We ran PET-MAD-S 1.6 (machine-learned potential) on the (100) surface of Ba<sub>2</sub>MgS<sub>2</sub>I<sub>2</sub> (I4/mmm) (t<sub>film</sub> = 5.0 Å) and found that its surface energy is 0.39 J/m^2. We ran MS-PBEl on Ga<sub>3</sub>NAsSb (Imm2) and found that its mean density of states in a window of roughly ±0.2 eV centred on E<sub>F</sub> is 0.180 states/eV per atom.